crystal & symmetry & system & functional & Seebeck coefficient at 900 K (doping 1e+18 per cm³) [μV/K] & Seebeck coefficient at 900 K (doping 1e+19 per cm³) [μV/K] & Seebeck coefficient at 900 K (doping 1e+20 per cm³) [μV/K] \\
\hline
ZnSrTeO$_5$ & C2/c, no. 15 & conduction electrons & HSE06 with spin–orbit coupling & -511 & -315 & -138 \\